Calculated properties

## HfO₂ (Pca2₁), Al substituting for Hf neighboring Ta substituting for Hf (AlHf–TaHf), charge -1, spin 1/2, about C1 symmetry, nucleus: Al with 6 O at 1.89 to 2.10 Å, part of the defect, 3.73 Å from the atom with the most spin
r²SCAN on HSE06 geometries results
remark: the electron may be partly the host's own
net spin on the atom (in its Voronoi cell): 0.000 electrons

## 4H-SiC (P63mc), Ga on Si's site next to interstitial H, 4H polytype, charge -1, spin 1/2, on the quasi-cubic site of Si, about Cs symmetry, nucleus: Si with 4 C at 1.87 to 1.91 Å and 1 H at 1.95 Å, 1.95 Å from the atom with the most spin, mean of 2 alike
PBEsol on HSE06 geometries results
remark: this charge is never the stable one
net spin on the atom (in its Voronoi cell): 0.019 electrons